First-principles data

crystal & symmetry & case & functional & remark & largest local magnetic moment (spin contribution) [Bohr magnetons] \\
\hline
Rb$_2$NaMnF$_6$(100) slab & I4/mmm & 8.8 Å film & DFT-HSE06 & - & 3.467 \\
rocksalt PuTe & - & - & HISS & - & 5.316 \\
In$_8$Al$_{15}$GeAs$_{20}$Sb$_4$ & P3m1 & - & DFT-PBEsol & doubtful: the moment doesn't fit the electron count, so bands are partly filled on this k-mesh & 0.108 \\
Ba$_2$LaFeO$_6$ & Fm$\bar{3}$m & - & vdW-DF-cx & not the ground state & 2.340 \\
BaCuCrTe3 & P21/m & (010) surface, 8.4 Å film & DFT-PBEsol & - & 3.123 \\
Cr4AlGeC2 & P-6m2 & (11-20) surface, 5.7 Å film & DFT-r2SCAN & doubtful & 2.510 \\
MgCrF$_6$ & R$\bar{3}$ & - & SCAN+rVV10 & - & 1.901 \\
Sr$_2$FeTaO$_6$ & P2$_1$/c & - & r2SCAN-L & not the ground state & 4.010 \\